First-principles data

Formula  Symmetry  Case  Functional  Resistivity at 300 K [μΩ cm]
Ag₅Sn  R32  lattice fixed to that of Pd₅Sn  r2SCAN  6.0